{"compound": "Sr2HfNiO6", "space_group": "P4/mmm", "system": "ordered, space group P4/mmm, 33% unlike pairs", "method": "DFT (PBEsol)", "density of states within about 0.4 eV of the Fermi energy [states/eV per atom]": 0.817, "spin polarization near EF [%]": -23.58, "maximum local spin moment [Bohr magnetons]": 0.338}
{"compound": "Al3B4N5As2", "space_group": "Imm2", "method": "r2SCAN+rVV10", "density of states within about 0.4 eV of the Fermi energy [states/eV per atom]": 0.109}
{"compound": "MnFe2Pt9", "space_group": "P4/mmm", "method": "DFT (PBEsol)", "remark": "not the ground state", "density of states within about 0.4 eV of the Fermi energy [states/eV per atom]": 0.957, "spin polarization near EF [%]": -24.32, "Voigt–Reuss–Hill shear modulus [GPa]": 100.1, "modulus of elasticity (Hill average) [GPa]": 265.5, "elastic constant C11 [GPa]": 351.4, "elastic constant C12 [GPa]": 209.4}
{"compound": "Fe2Pt3Pd7", "space_group": "C2/m", "method": "HSE06 hybrid DFT", "density of states within about 0.4 eV of the Fermi energy [states/eV per atom]": 0.502, "spin polarization near EF [%]": -48.68, "maximum local spin moment [Bohr magnetons]": 3.813}
{"compound": "Ir3Co", "space_group": "Imm2", "system": "↑↑↓ spin order", "method": "DFT-LDA", "density of states within about 0.4 eV of the Fermi energy [states/eV per atom]": 1.338, "spin polarization near EF [%]": 0.29, "maximum local spin moment [Bohr magnetons]": 1.210, "energy referenced to the solution from a parallel initial spin alignment [meV per Co atom]": 34.60}
{"compound": "Fe5PtNi6", "space_group": "Cmmm", "method": "N12", "density of states within about 0.4 eV of the Fermi energy [states/eV per atom]": 0.923, "spin polarization near EF [%]": -45.39, "maximum local spin moment [Bohr magnetons]": 2.609}
{"compound": "Cd4Cu2S5O", "space_group": "C2/m", "system": "under 7.5 GPa", "method": "DFT (PBEsol)", "density of states within about 0.4 eV of the Fermi energy [states/eV per atom]": 0.265}
{"compound": "NaPdAu3C6N6", "space_group": "P312", "system": "at 8 GPa", "method": "r2SCAN meta-GGA", "remark": "doubtful: the average over energy may be far from the value at the Fermi level itself, and can even change the other way", "density of states within about 0.4 eV of the Fermi energy [states/eV per atom]": 0.333}